DFT results

compound  space group  functional  remark  energy of mixing from Au5CuSn6 and Ag5CuSn6 in the R-3 structure [meV/atom]
Ag4AuCuSn6  R-3  r2SCAN  doubtful: the cell and its end members may not have kept one structure  4.021
Ag3Au2CuSn6  R-3  r2SCAN  doubtful: the cell and its end members may not have kept one structure  -22.85